DFT results

Within ωB97M-V//ωB97X-D3(BJ), the gas-phase electron-impact dissociative ionization OAc + e⁻ → O⁺ + CH₃CO + 2e⁻ (parent molecule: the neutral radical of the acetato ligand) (remark: not checked against measurements) is found to have a thermochemical threshold energy at 0 K of 18.16 eV.
Within ωB97M-V/C-PCM//B3LYP-D4, the reaction of H₃O⁺(aq) with the B₂O₃ model cluster B(OH)₂-OB(OH)₂ that hydrolyzes the B–O bond (3 further explicit waters, etchant at 1 mol/L, an alternative to the lowest path found, associative path) (remark: this method missed its lab check; probably too high, as the hydronium must stay beside the bond) is found to have a Gibbs energy barrier at 25 °C (largest rise from the reactants or any minimum reached first) of 78.1 kJ/mol.
An In atom (bonded to 6 O at 2.04 to 2.59 Å) in a-InGaZnO₄ (low density, 5.53 g/cc) (defect-free, quenched sample 4) was studied in HSE06 on r²SCAN geometries (remark: such values missed their lab check, which had only other elements; a learned potential made the glass), where its quadrupole coupling C_Q of ¹¹⁵In equals -417 MHz.
Within harmonic transition-state theory on r²SCAN+rVV10//rev-vdW-DF2, the reaction Ir(EtCp)(chd)* + H* → Ir(chd)* + EtCpH* on Ir(111) (EtCpH: 1-ethylcyclopentadiene, chd: 1,3-cyclohexadiene) (remark: the same calculation in rev-vdW-DF2 missed its lab check on barriers; the path may rise further; only an estimate, as no saddle converged) is found to have a log10 of the forward rate constant in s⁻¹ (200 °C, per site at unit coverages) of -2.4, a log10 of the forward rate constant in s⁻¹ (300 °C, per site at unit coverages) of 0.3, a log10 of the forward rate constant in s⁻¹ (400 °C, per site at unit coverages) of 2.3 and a log10 of the backward rate constant in s⁻¹ (300 °C, per site at unit coverages) of -21.6.